First-principles data

formula & space group & system & method & volume [Å3/atom] \\
\hline
Sn$_3$Si$_5$C$_4$Ge$_4$ & P3m1, #156 & under 7.5 GPa & r2SCAN & 17 \\